DFT results

## reaction CH2N(a) → HCN(a) + H(a) on IrSi(011), Si termination, b < a < c axis convention
rev-vdW-DF2 results
remark: not checked against measurements
reaction energy with each species adsorbed separately: 0.03 eV

## the reaction CH2CCH2* → CH2CCH* + H* on Ir(211)
r2SCAN+rVV10//rev-vdW-DF2 results
remark: not checked against measurements
reaction energy with each species adsorbed separately: -0.69 eV

## the reaction B2* → 2 B* on Ru(0001)
r2SCAN+rVV10//rev-vdW-DF2 results
remark: not checked against measurements
reaction energy with each species adsorbed separately: 0.02 eV

## amorphous Si3N4 with 4.3 NH2 and 4.3 NH per nm², reaction N-H* + MoO2Cl2 → N-MoO2Cl* + HCl at a full inhibitor layer of CF3C2H4SH (bound by CF3C2H4SH + NH2* → C3H4SF3* + NH3; 3.4 per nm²), less one molecule per cell,, 1.16 nm² cell
HSE06-D3(BJ)//r2SCAN+rVV10 results
remark: not checked against measurements; its edge-sharing tetrahedra may be unusually reactive; one patch of a glass that a learned potential made; the reference layer relaxed to a lower form; the slab has a lower form
final-state energy with products adsorbed, relative to reactants at infinite separation: -0.19 eV
reaction energy including product desorption, relative to the separated reactants: 0.27 eV

## native oxide of molybdenum, modeled as amorphous MoO3 with 4.1 OH per nm², reaction aniline → C6H7N(H)* (in which the surface's O-H bond parts, with what it took from the surface in brackets), in-plane cell area 1.46 nm²
optB88-vdW//r2SCAN+rVV10 results
remark: not checked against measurements; one patch of a glass that a learned potential made
final-state energy with products adsorbed, relative to reactants at infinite separation: -1.27 eV

## amorphous HfO2, reaction Hf-O + HBr → Hf-Br + H-O of one molecule with one Hf-O bond, lowest found in a search over such bonds
rev-vdW-DF2 on r2SCAN+rVV10 geometries results
remark: the same calculation in r2SCAN+rVV10 missed its lab check on reaction energies; a learned potential made the glass; the search is unsure in glasses with a metal
ΔE_rxn (vs. free molecule + empty glass, negative = favourable): 0.10 eV

## splitting of surface-bound Ta(CH3OH)(NH2) into surface-bound Ta(NH2) and CH3OH on the nitrogen-terminated (10-11) face of the epsilon phase of TaN
optB88-vdW//rev-vdW-DF2 results
remark: this method puts whole depositions too far uphill
reaction energy with each species adsorbed separately: -0.16 eV

## clean TiN(100), reaction GaMe3 → GaMe2* + Me* (GaMe3 = trimethylgallium), in-plane cell area 1.16 nm²
optB88-vdW//r2SCAN+rVV10 results
remark: not checked against measurements
final-state energy with products adsorbed, relative to reactants at infinite separation: -0.72 eV

## bare (110) face of tungsten, reaction MoCp2H2 → MoH(C5H5)2* + H* (MoCp2H2 = bis(cyclopentadienyl)dihydridomolybdenum) at a full inhibitor layer of butanethiol (bound by BuSH → C4H9* + S* + ½ H2; 2.7 per nm²), in-plane cell area 1.48 nm²
optB88-vdW//r2SCAN+rVV10 results
remark: not checked against measurements; a spectator ligand has slipped on or left its metal; the inhibitors move aside, over an unknown barrier
final-state energy with products adsorbed, relative to reactants at infinite separation: -0.83 eV

## reaction Al(CH3)2Cl* → Al(CH3)2* + Cl* on Al-terminated θ-CuAl2(001) precovered with 15.7 Al per nm², slab cell with a surface area of 1.46 nm²
RPBE//rev-vdW-DF2 results
remark: this method puts whole depositions too far uphill; the surface itself rearranges
reaction energy with each species adsorbed separately: -0.14 eV

## bare (111) face of copper, reaction Ta(NMe2)5 → Ta(NMe2)4* + NMe2* (Ta(NMe2)5 = pentakis(dimethylamido)tantalum) at a full inhibitor layer of butanethiol (bound by BuSH → C4H9S* + ½ H2; 6.1 per nm²), less one molecule per cell,, in-plane cell area 1.48 nm²
rev-vdW-DF2//r2SCAN+rVV10 results
remark: not checked against measurements; a product has no bond to the surface, and might desorb; a surface atom is drawn up, over an unknown barrier
final-state energy with products adsorbed, relative to reactants at infinite separation: 1.89 eV

## *CH3CH2CH2CH → *CH3CH2CH2C + *H on the Al/Sc-terminated Al3Sc(111) facet
rev-vdW-DF2 results
remark: not checked against measurements
reaction energy with each species adsorbed separately: 0.50 eV